Crystal	Case	Functional	Remark	Core-level Hf 4f7/2 binding energy (from the vacuum level of the adsorbate-free surface, calibrated to one measured line) [eV]
fluorinated monoclinic HfO2(001), with 7.6 bridging F per nm²	surface Hf atom (bonded to 4 O and 2 F, and to O of the adsorbate; 0.9 Å below the adsorbate-free surface's top heavy atom) beside intact adsorbed hexafluoroacetylacetone (enol), coverage 0.95 per nm²	PBEsol ΔSCF on r2SCAN+rVV10 geometries	its lab check passed, but had no case like this; one of several forms of this termination; the surface is metastable, as it has a lower form; its calibration, in a metal, may not carry over; at best metastable, as a reacted form is lower; less sure for a transition metal in a compound	22.07